{"formula": "CdPtSm", "sg": "P-62m, hexagonal", "xc": "DFT (r2SCAN)", "remark": "4f moments left out", "magnetic moment [μB per atom]": 0.00}
{"formula": "Ir2CaO6", "sg": "P-31m, trigonal", "xc": "DFT (r2SCAN)", "shear modulus [GPa]": 48, "Young's modulus [GPa]": 126}
{"formula": "CuNaO", "sg": "I4/mmm, tetragonal", "xc": "r2SCAN+U", "elongation of the equilibrium shape": 1.18, "flatness of the equilibrium shape": 1, "share of the equilibrium shape on its main form of face [%]": 70, "mean surface energy of the equilibrium shape [J/m²]": 0.41, "formation energy of a 5 nm particle [eV per atom]": -1.107, "sphericity of the equilibrium shape": 0.81}
{"formula": "NiAs-type FeSb (11-22)", "sg": "P6_3/mmc, hexagonal", "xc": "DFT (r2SCAN)", "work function [eV]": 4.54}
{"formula": "Sn3IrS", "sg": "P4/nmm, tetragonal", "xc": "hybrid DFT (HSE06)", "computed band gap [eV]": 0.00}
{"formula": "CuZr2Sb3", "sg": "P-4m2, tetragonal", "xc": "DFT (r2SCAN)", "density [g/cm³]": 7.62, "energy above competing phases [meV/atom]": 65, "cohesive energy [eV/atom]": 4.33, "states at Fermi level [per eV per atom]": 0.44}
{"formula": "ZnBa2As2", "sg": "Ibam, orthorhombic", "case": "neutral Zn vacancy", "xc": "DFT (r2SCAN)", "change of the net moment by a vacancy [μB]": 0.00}
{"formula": "NiLaGe2", "sg": "Cmcm, orthorhombic", "xc": "r2SCAN+rVV10", "magnetic moment [μB per atom]": 0.00}
{"formula": "Co5Fe4", "sg": "I4/mmm, tetragonal", "xc": "DFT (r2SCAN)", "bulk modulus [GPa]": 196}
{"formula": "WMo2NiB3", "sg": "Cmcm", "xc": "DFT (r2SCAN)", "formation energy [eV per atom]": -0.49}
{"formula": "Ag4Mn3O8", "sg": "R32", "xc": "r2SCAN+U", "volume [Å³ per atom]": 11.8}
{"formula": "M'-YTaO4", "sg": "P2/c", "xc": "DFT (r2SCAN)", "bulk modulus [GPa]": 157}
{"formula": "Ni3Co3Fe (0001)", "sg": "P6_3/m, hexagonal", "xc": "DFT (r2SCAN)", "remark": "on (0001), O next to Co, Fe and Ni, H to Co and Ni", "energy of H2O's fragments side by side in r2SCAN [eV]": -1.11}
{"formula": "LiTeBr4 (011)", "sg": "Cccm, orthorhombic", "xc": "r2SCAN+rVV10", "ionization energy [eV]": 6.31}
{"formula": "Hf4O", "sg": "Cmce", "case": "(041) surface", "xc": "DFT (r2SCAN)", "surface energy [J/m²]": 1.99}
{"formula": "Zr3Sb", "sg": "I-4, tetragonal", "xc": "DFT (r2SCAN)", "density [g/cm³]": 7.07, "energy above competing phases [meV/atom]": -18, "cohesive energy [eV/atom]": 5.47, "states at Fermi level [per eV per atom]": 0.60}